(102) MnCo₂Ga₄ surface (No. 123) by DFT-r2SCAN => surface formation energy 1.64 J/m²
Mo3Si4 (I4/mmm), (110) surface by DFT-r2SCAN => surface formation energy 2.18 J/m²
(111) Sc₂Ir₆B surface (No. 225) by DFT-PBEsol => surface formation energy 2.72 J/m²
(10-11) β-niobium subnitride surface by DFT-r2SCAN => surface formation energy 2.72 J/m²
(02-21) Nb₂CuAl₃ surface (No. 166) by DFT-r2SCAN => surface formation energy 2.25 J/m²
(111) Li₂PdIn surface (No. 216) by r2SCAN+rVV10 => surface formation energy 0.91 J/m²
(103) Ga₄SnSb₂Te surface (No. 121) by r2SCAN+rVV10 => surface formation energy 0.70 J/m²
(11-20) SrCa₂Lu₆O₁₂ surface (No. 174) by DFT-r2SCAN => surface formation energy 1.17 J/m²